Ru [P63/mmc], randomly placed Mg atoms on Ru sites, 12.0 per 100 lattice sites | DFT-PBEsol | d_min(Mg–Mg): 2.66 Å | smallest separation between any magnesium atom and its nearest ruthenium neighbour: 2.56 Å | d_min(Ru–Ru): 2.50 Å